Computed values

In$_{6}$PSb$_{5}$ (C222) by r2SCAN meta-GGA => largest In–ligand distance in the first coordination shell 2.847 Å
MgV$_{2}$O$_{6}$ (magnesium vanadium oxide) (C2/m), -3.6% uniaxial strain along [100], other dimensions held by DFT (PBEsol) (remark: doubtful: a label or description may not fit the structure that was computed) => static dielectric constant κ 12.3